Simulation summary

Crystal; Space group; Functional; Remark; Semilocal-DFT surface bandgap [eV]
tetragonal HgZn4Se5 (mercury zinc selenide); I-4, no. 82; a search for surface states (r2SCAN+rVV10); may differ on a face or cut of like energy; 1.26
orthorhombic Ba(ClO3)2 (barium chlorate); Fdd2, no. 43; a search for surface states (r2SCAN); may differ on a face or cut of like energy; 5.79